Computed values

According to r2SCAN+rVV10, hexagonal Mg(0001)/trigonal Sc2C(0001) has a shortest distance across of 3.05 Å and a contact potential of -0.335 eV.

According to r2SCAN+rVV10, full-Heusler Co2FeAl(110)/orthorhombic CaZrO3(100) has a shortest distance across of 1.93 Å and an interface dipole of 1.33 eV.

According to r2SCAN+rVV10, fcc Cu(111)/zinc-blende BN(111)B, fit 3 has a shortest distance across of 1.84 Å.

According to r2SCAN+rVV10, CdAs2 [I4122] has a magnetic moment of 0.00 μB/atom.

According to r2SCAN+rVV10, 3C-Ag(111)/tetragonal NbP(101) has a work of separation of 2.08 J/m², a shortest distance across of 2.39 Å and a contact potential of -0.0156 eV.

According to r2SCAN+rVV10, the TiO2(100) (rutile type)–V(110) interface (remark: this method failed a lab check: a work of adhesion's change between two substrates) has a work of separation of 2.93 J/m², a work of adhesion (at most twice the metal's surface energy) of 2.93 J/m² and a contact angle of 89.9 degrees.

According to r2SCAN meta-GGA, a-Al2O3 covered by AlCu (remark: a learned potential made the glass) has a work function of the parted electrode of 4.32 eV and a unrelaxed work of separation of 1.44 J/m².

According to r2SCAN+rVV10 with HSE06 band edges, trigonal La2O3(0001) covered by cubic ZnSe(111)B, fit 2 has a valence offset (film less substrate) of 0.988 eV and a conduction offset (film less substrate) of -1.94 eV.